r²SCAN run on Au2Mg7Pt2 (Imm2), (100)-oriented surface finished: electron work function = 3.80 eV
r2SCAN+rVV10 run on Pd2Te3Tl (P-3m1) finished: mass per unit volume = 8.46 g/cm³, energy relative to competing phases = -43 meV per atom, atomisation energy per atom = 3.51 eV/atom, electronic density of states at the Fermi level N(EF) = 0.14 per eV per atom
HSE06 with spin-orbit coupling where it matters, at 300 K run on HgCdSeS (R3m) finished: density of states effective mass of holes calculated with the HSE06 hybrid functional = 0.49 m_e
HSE run on Al2GeN4Zn (I-42m) finished: calculated Eg^dir = 4.25 eV, calculated fundamental gap including spin–orbit effects = 4.24 eV, mass per unit volume = 4.75 g/cm³, energy relative to competing phases = 13 meV per atom
r²SCAN run on Li3Cu8 (P-1), (1-11) surface finished: surface formation energy = 1.24 J/m^2
DD-r2SCANH with spin-orbit coupling run on BiScSe3 (P21/m) finished: smallest vertical gap relative to the band gap Eg, both from DD-r2SCANH = 0.34 eV
r²SCAN run on Mg3NiRh2 (Cmmm) finished: enthalpy of formation = -0.38 eV/atom
r²SCAN run on LaScSi (I4/mmm), (001) surface finished: electron work function = 2.19 eV
r²SCAN run on LaFe2Al2B (P4/mmm), (001) surface finished: Ead (intact CH4, r2SCAN) = -0.18 eV
r2SCAN+rVV10 run on AlCu3Se4 (I-42m) finished: bulk modulus = 77 GPa
r2SCAN+rVV10 run on InSiSb (P-3m1) finished: V/N = 29.4 Å³/atom
r²SCAN run on Al4Fe3Mn2 (I4/mmm), no spin finished: enthalpy of formation = -0.05 eV/atom
r²SCAN run on Ag2Y (I4/mmm) finished: magnetic moment per atom = 0.00 μ_B/atom
r²SCAN run on GaPtZr6 (Pm-3) finished: enthalpy of formation = -0.47 eV/atom
r²SCAN run on K2OS3U (Immm), (001)-oriented surface finished: E_vac − E_VBM = 4.72 eV
r2SCAN+rVV10 run on ordered Mg0.25Cd0.75Te (Amm2) finished: enthalpy of formation = -0.65 eV/atom